DFT results

Task: estimate the r2SCAN+rVV10 result for Ir2La6SSe3 (space group C2/m, monoclinic).
Answer: plasma energy 2.05 eV, square root of the mean-square Fermi velocity 2.77 ×10⁵ m/s, resistivity–mean free path product (ρλ) 36.7 ×10⁻¹⁶ Ω m², smallest principal plasma frequency 1.48 eV, ħω_p (max) 2.36 eV and ρλ product along the best axis 27.6 ×10⁻¹⁶ Ω m²

Task: estimate the r2SCAN+rVV10 shifted to the HSE06 gap result for BaSc2Se4 (space group Cmcm, orthorhombic).
Answer: refractive index at 589 nm for light polarized along a 3.08, n (E ∥ b, λ = 589 nm) 2.96 and refractive index along the c axis at 589 nm 3.10

Q: What does r2SCAN+rVV10 give for C4H7N3O5S (space group Cc)?
A: The electric field gradient (EFG) Vzz at sulfur nuclei is 4.70 ×10²¹ V/m², the asymmetry parameter of the electric field gradient at S is 0.13, the S quadrupolar coupling magnitude is 7.88 MHz and the highest-frequency S NQR line is 3.95 MHz.

Q: What does DFT (r2SCAN) give for BaScGe (space group P4/nmm)?
A: The imaginary part of the interband dielectric function at 3 eV is 11 and the imaginary part of the interband dielectric function at 5 eV is 6.3.

Q: What does r2SCAN+U give for CrO6P2 (space group C2/c, monoclinic)?
A: The mean Cr Bader volume is 16.9 Å³, the mean P Bader volume is 2.9 Å³ and the mean O Bader volume is 17.4 Å³.

Q: What does r2SCAN+rVV10 give for C6H12Cl2MnN4O2 (space group P21/c)?
A: The shortest O–H bond length is 0.98 angstrom, the shortest N–H bond length is 1.02 angstrom, the shortest C–H bond length is 1.08 angstrom, the shortest C–N bond length is 1.32 angstrom, the shortest H–Cl bond length is 2.16 angstrom and the shortest Mn–N bond length is 2.19 angstrom.

Task: estimate the r2SCAN+rVV10 result for vacancy-ordered double perovskite Br6Cs2Pt.
Answer: K/G 1.75, speed of sound (longitudinal) 2.28 km/s, transverse wave speed cT 1.30 km/s, Debye sound velocity vD 1.45 km/s, θ_Debye 134 K and minimum phonon thermal conductivity 0.26 W/m-K

Task: estimate the DFT (r2SCAN) result for S5SiY2 (space group P21/c, monoclinic).
Answer: CBM effective mass 1.30 mₑ

Q: What does r2SCAN shifted to the HSE06 gap give for Al2GaS6Sc (space group C2/c, monoclinic)?
A: The index of refraction at 6° to the a-axis for a wavelength of 589 nm is 2.57, the n (E ∥ b, λ = 589 nm) is 2.59 and the principal refractive index at 589 nm (axis nearly normal to the ab plane) is 2.66.

Task: estimate the DFT (r2SCAN) result for AlPd5Sc6 (space group Cmmm, orthorhombic).
Answer: g(EF) 0.64 per eV per atom

Q: What does DFT (r2SCAN) give for Au2Mn3Pd3 (space group Pmmm, orthorhombic)?
A: The local magnetic moment on Au is 0.05 μ_B.

Q: What does DFT (r2SCAN) give for Cu8In3Sn (space group P3m1, trigonal)?
A: The DOS at the Fermi level (SOC included) is 0.21 per eV per atom.

Task: estimate the DFT (r2SCAN) result for NiPd9Ti2 (space group P4/mmm, tetragonal).
Answer: maximum spin moment within an atomic sphere 1.28 μ_B

Q: What does GW (G0W0@r2SCAN) give for BeS5Zn4 (space group I-4m2, tetragonal)?
A: The computed band gap Eg is 4.09 eV.

Q: What does DFT (r2SCAN) give for O12P4Sn (space group C2/c, monoclinic)?
A: The occupation n_5s per Sn atom is 0.6, the mean energy of the filled tin 5s states measured from the valence band edge is -7.87 eV, the occupation n_5p per Sn atom is 1.0, the mean energy of the filled tin 5p states measured from the valence band edge is -5.66 eV, the occupation n_3p per P atom is 1.1 and the mean energy of the filled phosphorus 3p states measured from the valence band edge is -5.79 eV.

Task: estimate the r2SCAN+U result for CaO3V (space group P-1, triclinic).
Answer: G-modulus 58.3 GPa, modulus of elasticity 153 GPa, Poisson ratio 0.31, volumetric mass density 3.88 g/cm3, bulk modulus of elasticity 134 GPa and universal anisotropy factor AU 0.86
Experiment gives CaO3V (perovskite type, Pnma) a density of 4.291 g/cm³ (X-ray cell volume).

Task: estimate the r2SCAN+U result for CuO6SeZn2 (space group C2/c, monoclinic).
Answer: mean Cu Bader volume 9.0 Å³, mean Zn Bader volume 10.2 Å³, mean Se Bader volume 6.3 Å³ and mean O Bader volume 11.7 Å³

Task: estimate the DFT (r2SCAN) result for CdGe2MgO6 (space group C2/c, monoclinic).
Answer: mean Bader effective charge QB of Mg 1.78 e, mean Bader effective charge QB of Cd 1.36 e, mean Bader effective charge QB of Ge 2.45 e and mean Bader effective charge QB of O -1.34 e

Q: What does DFT (r2SCAN) give for Cu2MnSc3 (space group P4/mmm, tetragonal)?
A: The computed band gap Eg is 0.00 eV.

Task: estimate the DFT (r2SCAN) result for NbRu2Sc (space group P4/mmm, tetragonal).
Answer: mean ε2 over 800–2500 nm (interband only, no Drude term) 26

Q: What does DFT (r2SCAN) give for elpasolite F6InK2Na?
A: The occupation n_3p per K atom is 6.0, the mean energy of the filled potassium 3p states measured from the valence band edge is -9.69 eV, the occupation n_5s per In atom is 0.4, the mean energy of the filled indium 5s states measured from the valence band edge is -3.52 eV, the occupation n_5p per In atom is 0.5 and the mean energy of the filled indium 5p states measured from the valence band edge is -1.93 eV.

Task: estimate the DFT (r2SCAN) result for FeV4W (space group P4/mmm, tetragonal).
Answer: wavelength of the dip in R(λ) 450 nm and reflectance at the dip minimum 55 %

Task: estimate the DFT (r2SCAN) result for Ba2Pd6AgSb (space group C2/m).
Answer: imaginary part of the interband dielectric function at 0.5 eV 34, imaginary part of the interband dielectric function at 0.75 eV 22, imaginary part of the interband dielectric function at 1 eV 24, imaginary part of the interband dielectric function at 1.25 eV 22, imaginary part of the interband dielectric function at 1.5 eV 21 and imaginary part of the interband dielectric function at 2 eV 19

Q: What does r2SCAN+rVV10 give for PdTe4V2 (space group I41/amd, tetragonal)?
A: The computed band gap Eg is 0.00 eV.